At the r2SCAN+U level, Tl3CdFe2F9 (C2) shows a Neel temperature of 30 K, a mean field temperature of 56 K, a Curie Weiss temperature of -68 K, a magnon bandwidth of 6.9 meV and a fastest magnon speed of 2.6 km/s.